Compound & Case & Method & Remark & Result \\
\hline
clean (100) surface of TiN & reaction RuCpEt(CO)2 → Ru(C5H5)Et(CO)* + CO* (RuCpEt(CO)2 = dicarbonyl(cyclopentadienyl)(ethyl)ruthenium) at a full inhibitor layer of aniline (bound by aniline → C6H6N* + ½ H2; 4.5 per nm²), 1.78 nm² periodic slab, gas held at 10 Pa & transition-state theory on r²SCAN+rVV10 & not checked against measurements; from a constrained structure, not a true saddle; with estimated vibrations & Arrhenius activation energy of the reaction from the adsorbed state at 250 °C 3.55 eV; base-10 logarithm of the Arrhenius A factor for reaction from the adsorbed precursor state in s⁻¹ at 250 °C 12.0; log10[k(250 °C)/s⁻¹] for the adsorbed precursor state reacting -22.2; log10 of the reaction probability at 250 °C -36.4 \\
bare Cu(110) & reaction [C6H5N]H* + Hf(NMe2)4 → [C6H5N]Hf(NMe2)3* + HNMe2 (Hf(NMe2)4 = tetrakis(dimethylamido)hafnium) at a full inhibitor layer of aniline (bound by aniline → C6H6N* + ½ H2; 3.7 per nm²), less one molecule per cell,, 1.08 nm² cell & optB88-vdW//r²SCAN+rVV10 & not checked against measurements & energy of the transition state with respect to the separated reactants -0.66 eV; ETS − EIS, with the adsorbed state as initial state (IS) 0.92 eV; ΔE_rxn (separated reactants → adsorbed products) -0.73 eV; energy of the separated products relative to the separated reactants -0.69 eV \\
bare Ru(0001) & reaction Ru(EtCp)2 → C14H17Ru* + H* (by C-H scission; Ru(EtCp)2 = bis(ethylcyclopentadienyl)ruthenium) at a full inhibitor layer of butyltrihydroxysilane (bound by Si(nBu)(OH)3 → SiC4H11O3* + ½ H2; 5.1 per nm²), 1.57 nm² cell, gas at 10 Pa & transition-state theory on rev-vdW-DF2//r²SCAN+rVV10 & not checked against measurements; from a constrained structure, not a true saddle; with estimated vibrations & Arrhenius activation energy of the reaction from the adsorbed state at 250 °C 4.93 eV; log10[k(250 °C)/s⁻¹] for the adsorbed precursor state reacting -34.7; log10 of the reaction probability at 250 °C -48.3 \\
amorphous SiO2 with 4.1 OH per nm² & bis(ethylcyclopentadienyl)ruthenium adsorbed on a full inhibitor layer of benzoic acid (bound by PhCOOH + OH* → C7H5O2* + H2O; 3.4 per nm²), 1.45 nm² cell & transition-state theory on optB88-vdW//r²SCAN+rVV10 & not checked against measurements; one patch of a glass that a learned potential made; the slab has a lower form; with estimated vibrations & Arrhenius activation energy for molecular desorption (250 °C) 0.98 eV; log10[k_des,mol (s⁻¹)] at 150 °C 6.5; log10[k_des,mol (s⁻¹)] at 250 °C 8.8; log10[k_des,mol (s⁻¹)] at 350 °C 10.3 \\
amorphous Al2O3 with 7.2 OH per nm² & reaction C7H5O2* + H* → PhCOOH at a full inhibitor layer of benzoic acid (bound by PhCOOH + OH* → C7H5O2* + H2O; 4.5 per nm²), 1.11 nm² cell & optB88-vdW//r²SCAN+rVV10 & r2SCAN+rVV10 missed its lab check on layers' densities and losses; one patch of a glass that a learned potential made; the slab has a lower form & reaction energy with products adsorbed 1.00 eV; ΔEr (gaseous product desorbed) 1.70 eV; ΔE_des (gaseous product) 0.69 eV \\
clean, unfunctionalized surface of amorphous HfO2 & HfCl4 adsorbed on a full inhibitor layer of aniline (bound by aniline → C6H6N* + H*; 1.7 per nm²), less one molecule per cell,, 1.19 nm² periodic slab model & optB88-vdW//r²SCAN+rVV10 & not checked against measurements; one patch of a glass that a learned potential made; the reference layer relaxed to a lower form & ΔE_ads for the molecularly adsorbed state (negative = stable) -2.81 eV \\
bare W(110) surface & bis(acetylacetonato)dioxomolybdenum adsorbed on a full inhibitor layer of butanethiol (bound by BuSH → C4H9S* + ½ H2; 6.1 per nm²), 1.48 nm² periodic slab model & r²SCAN+rVV10 & - & shortest distance from the molecule's O to an inhibitor's H 2.37 Å; vertical position of the precursor's Mo atom relative to the topmost non-hydrogen atom of the unperturbed layer, positive above 2.9 Å; net QTAIM (Bader) charge of the adsorbed species -0.24 e \\
amorphous Si3N4, surface groups: 4.3 NH2/nm² + 4.3 NH/nm² & HfCl4 adsorbed on a full inhibitor layer of phenol (bound by phenol → C6H5O* + H*; 1.7 per nm²), less one molecule per cell,, 1.16 nm² periodic slab model & r²SCAN+rVV10 & not checked against measurements; one patch of a glass that a learned potential made; the slab has a lower form & ΔE_ads for the molecularly adsorbed state (negative = stable) -2.00 eV \\
bare C54-TiSi2(001) & H2O adsorbed on a full inhibitor layer of acetic acid (bound by AcOH → C2H3O2* + H*; 3.2 per nm²), 1.57 nm² cell & RPBE//r²SCAN+rVV10 & r2SCAN+rVV10 missed its lab check on layers' densities and losses; includes a rearrangement of the surface; the slab has a lower form & ΔE_ads for the molecularly adsorbed state (negative = stable) -0.29 eV \\
4H-SiC(0001) with 1 ML of OH (one atop each surface Si) & bis(cyclopentadienyl)ruthenium adsorbed, 0.98 nm² periodic slab model & transition-state theory on optB88-vdW//r²SCAN+rVV10 & not checked against measurements; on the hexagonally stacked one of this polytype's two terraces & Arrhenius activation energy for molecular desorption (250 °C) 0.54 eV; log10[k_des,mol (s⁻¹)] at 150 °C 9.9; log10[k_des,mol (s⁻¹)] at 250 °C 11.1; log10[k_des,mol (s⁻¹)] at 350 °C 11.9; log10[k_des,mol (s⁻¹)] at 450 °C 12.5 \\
amorphous MoO3 with 4.1 OH per nm² (a model of molybdenum's native oxide) & reaction [C2H5O]* + HfCl4 → Cl* + [C2H5O]HfCl3 at a full inhibitor layer of ethanol (bound by EtOH + OH* → C2H5O* + H2O; 3.4 per nm²), 1.46 nm² cell, gas at 10 Pa & transition-state theory on HSE06-D3(BJ)//r²SCAN+rVV10 & not checked against measurements; from a constrained structure, not a true saddle; one patch of a glass that a learned potential made; with estimated vibrations & Arrhenius activation energy of the reaction from the adsorbed state at 250 °C 1.06 eV; log10[k(250 °C)/s⁻¹] for the adsorbed precursor state reacting 2.9; log10 of the reverse rate constant in s⁻¹ at 250 °C 9.2; log10 of the reaction probability at 250 °C 0.0 \\
Si(100)-(2×1):Cl with one Cl per dimer atom & reaction Hf(MeCp)2Me(OMe) → HfC13H17O(Cl)* + CH3* (in which the surface's Si-Cl bond parts, with what it took from the surface in brackets; Hf(MeCp)2Me(OMe) = methoxo(methyl)bis(methylcyclopentadienyl)hafnium), 1.18 nm² periodic slab model & rev-vdW-DF2//r²SCAN+rVV10 & not checked against measurements; a product has no bond to the surface, and might desorb & ΔE_rxn (separated reactants → adsorbed products) -1.73 eV \\